Simulation summary

At the r2SCAN+rVV10 level, dicarbonyl(methylcyclopentadienyl)(nitrosyl)molybdenum adsorbed on a full inhibitor layer of (dimethylamino)trimethylsilane (bound by SiMe3(NMe2) → SiC5H14N* + ½ H2; 2.0 per nm²), less one molecule per cell, on pristine Mo(110) (1.54 nm² supercell) (remark: the adsorbed molecule has taken so much charge that it has all but reacted) shows a shortest O–Mo distance between the molecule and the surface (O in the molecule, Mo in the surface) of 2.00 angstrom, a shortest N–Mo distance between the molecule and the surface (N in the molecule, Mo in the surface) of 2.04 angstrom, a shortest C–Mo distance between the molecule and the surface (C in the molecule, Mo in the surface) of 2.06 angstrom, a Δz of the precursor's Mo from the undisturbed layer's top heavy atom, positive above it of -2.5 angstrom and a net Bader charge of the adsorbed molecule of -3.06 e.